Simulation summary

formula, symmetry, case, functional, remark, result
fluorine-terminated m-HfO2(001) with a bridging F density of 7.6 nm⁻², -, "Hf atom (bonded to 4 N, and to O and F of the surface) of intact adsorbed Hf(NMe2)4, coverage 0.95 per nm²", HSE06 ΔSCF on r2SCAN+rVV10 geometries, "its lab check passed, but had no case like this; one of several forms of this termination; the surface is metastable, as it has a lower form; its calibration, in a metal, may not carry over; less sure for a transition metal in a compound", "Hf 4f7/2 core ionization energy (relative to the vacuum level of the surface with no adsorbate, calibrated using one experimental peak) 21.61 eV"
the reaction Ti(CH3)Cl3* → Ti(CH3)Cl2* + Cl* on Al-terminated Al3Ti(110), -, -, r2SCAN+rVV10//rev-vdW-DF2, the same calculation in rev-vdW-DF2 missed its lab check, reaction barrier measured from the adsorbed reactant 0.62 eV; transition-state energy relative to the gas-phase reactant -1.71 eV
ordered In0.75Al0.25As, No. 215, "Fe interstitial defect (Fe_i), an ordered alloy, with the pure elements as reservoirs", HSE06, a lower state may be missing; a hybrid suits this metal reservoir poorly; not checked against measurements, "ΔHf (EF = E_VBM + Eg/2) 1.10 eV; energetically most favorable charge state, Fermi level halfway between VBM and CBM 2 e; formation energy in the +2 charge state with the Fermi level at the valence band maximum 0.06 eV; formation energy in the +1 charge state with the Fermi level at the valence band maximum 0.82 eV"
Ru, No. 194, "substitutional-interstitial Al-O pair (Al on the Ru site), 96-site supercell, 1.72 Å apart, sharing no host neighbours, O beside 3 Ru", r2SCAN, -, d_min(O-Ru) 1.94 Å
one additional C atom incorporated in an amorphous WN matrix, -, "mean over cells, without zero-point energy", RPBE on rescaled r2SCAN geometries, "not checked against measurements; a most stable site has a host atom moved to another place, and a lower one may have been missed; a lower path may have been missed; a cell of the glass isn't fully settled; the settled glass's own saddles weren't calculated, which makes the barrier unsure; an unconverged hop may be higher; for H in metallic glasses such barriers are mostly above the measured ones; a learned potential made the glass", activation barrier for diffusion 3.15 eV
gas-phase ligand exchange between NbF5 and GeH4 to form NbHF4 and GeH3F, -, -, transition-state theory with Eckart tunneling on CCSD(T)//ωB97X-D3(BJ), "not checked against measurements; its basis overbinds saddles with such heavy atoms, so the barrier is probably too low", log10 of the high-pressure-limit rate constant (cm³ molecule⁻¹ s⁻¹) at 100 °C -27.5; log10 of the high-pressure-limit rate constant (cm³ molecule⁻¹ s⁻¹) at 200 °C -24.4; log10 of the high-pressure-limit rate constant (cm³ molecule⁻¹ s⁻¹) at 300 °C -22.3; log10 of the high-pressure-limit rate constant (cm³ molecule⁻¹ s⁻¹) at 400 °C -20.9
a-InZnO (In:Zn = 2:1), -, "In atom (bonded to 5 O at 2.01 to 2.30 Å), defect-free, quenched sample 4", HSE06 on r2SCAN geometries, "such values missed their lab check, which had only other elements; a learned potential made the glass", ¹¹⁵In nuclear quadrupole coupling constant (C_Q) -325 MHz
the reaction Ir(MeCp)(cod)* + O* → Ir(cyclo[CCH2CH2CHCHCH2CH2CH])(MeCp)* + OH* on Ir(111) precovered with 5.0 O per nm², -, "1.61 nm² cell, cod: 1,5-cyclooctadiene", harmonic transition-state theory on RPBE//rev-vdW-DF2, "may be too fast, as any rise to the separated fragments isn't counted", "log10 of the site-normalized forward rate constant in s⁻¹ at unit coverages, 200 °C -2.9; log10 of the site-normalized forward rate constant in s⁻¹ at unit coverages, 300 °C -0.1; log10 of the site-normalized forward rate constant in s⁻¹ at unit coverages, 400 °C 1.9"
zinc-blende BP, F-43m, "H on P's site, charge +2, H relaxed off the site, no free-carrier scattering, 1e20 defects/cm³", HSE06 (partly with r2SCAN force constants) + T-matrix and Boltzmann transport, "the same calculation in r2SCAN missed its lab check on dopants that give free carriers; from a small supercell, whose images affect the defect strongly", κ_lat at 300 K with boundary scattering (L = 20 nm) 23.0 W/(m K); κ_lat at 300 K with boundary scattering (L = 100 nm) 44.6 W/(m K); κ_lat at 300 K with boundary scattering (L = 1000 nm) 75.5 W/(m K)
amorphous In-Ga oxide (In:Ga = 1:2), -, "In atom (bonded to 5 O at 2.05 to 2.24 Å), defect-free, quenched sample 6", HSE06 on r2SCAN geometries, "such values missed their lab check, which had only other elements; a learned potential made the glass", ¹¹⁵In nuclear quadrupole coupling constant (C_Q) -298 MHz
amorphous SiO2 with 4.1 × 10¹⁴ OH groups/cm², -, "reaction O-H* + SiMe4 → O-SiMe3* + CH4 (first ligand exchange), 1.45 nm² cell", transition-state theory on HSE06-D3(BJ)//r2SCAN+rVV10 with a ωB97M-V cluster correction, r2SCAN+rVV10 missed its lab check on barriers; one patch of a glass that a learned potential made; the reference surface relaxed to a lower form, "log10 reaction rate (s⁻¹ per free site, from the gas, 1 Torr, 100 °C) -11.8; log10 reaction rate (s⁻¹ per free site, from the gas, 1 Torr, 200 °C) -8.9; log10 reaction rate (s⁻¹ per free site, from the gas, 1 Torr, 300 °C) -7.0; log10 reaction rate (s⁻¹ per free site, from the gas, 1 Torr, 400 °C) -5.7; decadic logarithm of the unimolecular rate constant (s⁻¹) for reaction of the adsorbed complex at 100 °C -8.7; decadic logarithm of the unimolecular rate constant (s⁻¹) for reaction of the adsorbed complex at 200 °C -4.0"
Al2O3-covered GaN(0001), -, Al atom (bonded to 4 O at 1.76 to 1.80 Å; 2.5 Å from the defect's centre; 1.6 Å into the amorphous Al2O3 from the interface at the N face (000-1) of GaN) at an N vacancy (charge +1; 0.9 Å into the GaN from the interface at the N face (000-1) of GaN) in a stack, HSE06, one small model of the interface; the glass has partly ordered, ground-state intrinsic atomic orbital charge q_IAO of Al 1.34 e
ZrN, No. 225, In interstitial defect (In_i), PBEsol on r2SCAN geometries, not checked against measurements; it pushes an atom of N off its site, solution energy of In relative to bulk In 12.23 eV
H/Si(110) (H-capped everywhere but the reacting site), -, "band of the rock of GeH3 bonded to Ge (mixed with the motion of the slab's own bonds; one mode per cell) at the reacting site after the step Ge2H6(g) → Ge2H5* + H* (at two bonded surface atoms (bare Si and bare Si)), 1.3 nm² cell", rev-vdW-DF2, not checked against measurements; the product may have lower forms, per-cell infrared absorption intensity for light polarized normal to the surface 10 km/mol
polar orthorhombic (Pca21) HfO2 with Er on 6.25% of the cation sites and compensating vacancies on 1.56% of the O sites, -, "(111) film at +2% biaxial strain, one quasi-random Hf30Er2O63 cell, lowest unconstrained path found for polarization reversal in 32 formula units", r2SCAN+rVV10, the saddle is unconfirmed; 4f levels left out, volume per cation site (TS) 33.94 Å3; computed band gap (at the transition state) 4.4 eV
"NH2/NH-terminated β-Si3N4(0001) (6.0 and 6.0 nm⁻², respectively)", -, "reaction N-SiH2(NMe2)* + NH3 → N-SiH2(NH2)* + HNMe2 (co-reactant's ligand exchange; following N-H* + SiH2(NMe2)2 → N-SiH2(NMe2)* + HNMe2; the grafted Si is bonded to one NH of the surface), 1.50 nm² cell", r2SCAN+rVV10, not checked against measurements, "E_ads before reaction (negative = bound) -0.28 eV; reaction energy after byproduct desorption, relative to the separated reactants 0.12 eV; reaction energy ΔE from non-interacting reactants to adsorbed products, desorption not included -0.12 eV; ΔE_des (gaseous product) 0.24 eV"
hexagonal La2O3, No. 164, "Mn dopant on a La site (Mn_La), charge +1, spin 3/2, about Cs symmetry", PBEsol on HSE06 geometries, this charge is never the stable one, net unpaired spin on all lanthanum atoms combined 0.06 electrons; net unpaired spin on all manganese atoms combined 2.53 electrons; net unpaired spin on all oxygen atoms combined 0.41 electrons
polar orthorhombic (Pca21) HfO2 with Sc on 6.25% of the cation sites and compensating vacancies on 1.56% of the O sites, -, "(111) film at -2% biaxial strain, one quasi-random Hf30Sc2O63 cell, lowest unconstrained path found for polarization reversal in 32 formula units", LDA, not checked against measurements, polarization switching barrier 32.6 meV per formula unit
polar Pca2₁ phase of ZrO2 with 12.5 cat.% Sc and 6.25 cat.% Mo, -, "stress-free, one quasi-random Zr26Sc4Mo2O64 cell, uniform polarization reversal through the tetragonal structure", HSE06 on r2SCAN+rVV10 geometries, -, computed band gap (at the transition state) 3.3 eV
reaction Pt(CH2CHCH2)2* → Pt(CH2CHCH2)(CH2CHCH)* + H* on Si-terminated PtSi(011) (axes b < a < c) precovered with 3.8 CH2CHCH2 per nm², -, 1.58 nm² cell, harmonic transition-state theory on rev-vdW-DF2, "this method missed its lab check on clean surfaces' barriers; the layer rearranges into a higher form than its reference, and a lower one may exist; any barrier to entering the layer is left out; may be too fast, as any rise to the separated fragments isn't counted", "log10(reaction probability per collision from the gas) at 300 °C, site blocking by the layer ignored 0.0"
bare Au(111) substrate, -, "ordered monolayer of the amine C18H39N (R-NH2 → RNH2*, R = octadecyl), 4.58 molecules per nm², 1 per cell", BEEF-vdW on rev-vdW-DF2 geometries, not checked against measurements; without the herringbone reconstruction, SAM formation energy per molecule vs the unfunctionalized surface and gas-phase precursor (negative if exothermic) -1.17 eV; bare-surface work function Φ0 5.33 eV
MoO2(acetylacetonate)2 adsorbed on Mo(110) with an Al precoverage of 14.3 nm⁻², -, "1.75 nm² cell, acac: acetylacetonate", rev-vdW-DF2, this method missed its lab check on clean surfaces; an adsorbed state may be short-lived, change in adsorption energy relative to the clean surface (positive = weaker binding) 0.91 eV
gaseous AlCl2(dmae), -, name: dichloro(2-dimethylaminoethoxo)aluminium, binary-encounter-Bethe (BEB) theory on G0W0 levels//ωB97X-D3(BJ), not checked against measurements, total electron impact ionisation cross-section at 12 eV 0.482 Å²; total electron impact ionisation cross-section at 15 eV 2.94 Å²; total electron impact ionisation cross-section at 20 eV 8.22 Å²; total electron impact ionisation cross-section at 30 eV 16.1 Å²; total electron impact ionisation cross-section at 50 eV 22.6 Å²; total electron impact ionisation cross-section at 70 eV 24.0 Å²
CaF2, Fm-3m, "(100) surface, fluorite-type structure, 16.3 Å slab, with a stepped cut in a cell of 3.84 × 7.69 Å, for the F atom 2.46 Å below the outermost atom", r2SCAN, may depend on the slab's thickness, q_Bader -0.85 e; d_min(F-Ca) 2.322 Å
ZrSiO4, I41/amd, "interstitial Au, in the lowest form on its migration path", HSE06, not checked against measurements, "relaxation volume at charge +1, Fermi level at the top of the valence band 14.6 Å3; relaxation volume in charge state +1 with the Fermi level at the conduction band minimum 19.0 Å3"
amorphous In-Ga-Zn oxide (In:Ga:Zn = 1:4:1), -, "O atom (bonded to 1 In, 1 Ga and 1 Zn at 1.79 to 2.26 Å), defect-free, quenched sample 5", r2SCAN, such values missed their lab check; a learned potential made the glass, electric quadrupole coupling constant C_Q of the O-17 nucleus 5.49 MHz; electric-field-gradient (EFG) asymmetry η 0.46
"NiAl (110) surface, bare before adsorption, with 13.0 × 10¹⁴ N atoms/cm² adsorbed", -, "reaction 1/2 N2(g) → N(surface), 0.92 nm² cell", r2SCAN+rVV10, "this method missed its lab check; a rebuilt layer, which a real surface needn't reach; its electronic state is in doubt; r2SCAN+rVV10's magnetism here may be an artefact", mean ΔE_rxn from zero up to this coverage -0.72 eV
CH3C(CH)CH3* → CH3C(C)CH3* + H* on the Al-terminated D0₂₃ ZrAl3(110) surface, -, -, harmonic transition-state theory on r2SCAN+rVV10//rev-vdW-DF2, the same calculation in rev-vdW-DF2 missed its lab check on barriers, "base-10 logarithm of the forward reaction rate constant in s⁻¹ at 200 °C 4.1; base-10 logarithm of the forward reaction rate constant in s⁻¹ at 300 °C 5.6; base-10 logarithm of the forward reaction rate constant in s⁻¹ at 400 °C 6.7; log10 of the reverse rate constant in s⁻¹ at 300 °C, per site at unit coverages 8.1"
the aqueous cleavage of the Zr-O bond of Zr(OH)3-OZr(OH)3 (a cluster model of ZrO2) by HF2⁻, -, "6 further explicit waters, etchant at 1 mol/L, a path on which the metal first binds the new group", LC-ωPBE-D3(BJ)/SMD//B3LYP-D4, "this method missed its lab check; the metal has fewer neighbors than in many solids, so may react far more easily than its film; the metal may hold too few waters; ωB97M-V's barriers on metals are below measured ones; forms with a further bridge, which can be much lower, were left out", "Δ‡G at 25 °C (greatest increase from the reactants or any preceding local minimum) 59.6 kJ/mol; log₁₀(k_TST/s⁻¹) per bond (25 °C, [etchant] = 1 M) 2.3"
rutile (TiO2), -, "Pd dopant on a Ti site (Pd_Ti), net spin 1 μB at charge +1 and 0 μB at charge 0", HISS + one-dimensional multiphonon theory with HSE06 coupling, "the same atoms are lower as another defect; depends on the cell's size; the host also self-traps holes; from an extrapolated curve; such values missed their lab check badly, and real capture can be far faster", "direct multiphonon-emission cross section for valence-band hole capture at 300 K, q = 0 1.2e-14 cm²"
the aqueous cleavage of the Si-C bond of Si(CH3)(OH)2-CH3 (a cluster model of a low-k organosilicate) by OH⁻, -, "3 further explicit waters, etchant at 1 mol/L, associative path", ωB97M-V/C-PCM//B3LYP-D4, "this method missed its lab check; B3LYP-D4 and ωB97M-V disagree, so the saddle may be misplaced", "Δ‡G at 25 °C (greatest increase from the reactants or any preceding local minimum) 128.0 kJ/mol; log₁₀(k_TST/s⁻¹) per bond (25 °C, [etchant] = 1 M) -9.6"
TaN, No. 189, "one Ar atom captured by the Ta monovacancy, the lowest of the inequivalent Ta sites, Ar next to 3 N and 1 Ta", r2SCAN, -, d_min(Ar-N) 2.39 Å; d_min(Ar-Ta) 2.55 Å; d(Ar–V_Ta) with the vacancy at the nearest ideal Ta site 0.49 Å